Simulation summary

Substitutional Al on the B site in hexagonal BN was studied in HSE06 (remark: some electrons of Al_B(-2) may be the host's own), where its metastable trap level Et − Ev (-1/-2) equals 5.15 eV and its metastable trap depth Ec − Et (-1/-2) equals 0.40 eV.